Calculated properties

compound, case, method, remark, reaction energy of the conversion [eV]
a-SiO2 with 1.4 free OH/nm², "reaction Si* + 2 BCl3(g) → [2 B in Si's place, with 2 Cl adsorbed]* + SiCl4(g) at a top Si atom (originally bonded to 4 O), 1.45 nm² cell", HSE06-D3(BJ)//r2SCAN+rVV10, "not checked against measurements; a state may be metastable; one patch of a glass that a learned potential made; the site is in a strained three-membered ring; the surface is metastable, as it has a lower form", -2.96